Computed values

We ran DFT (LDA) on MgCd2Se3 (I-4m2) and found that its hole effective mass (harmonic mean over directions) is 0.259 mₑ.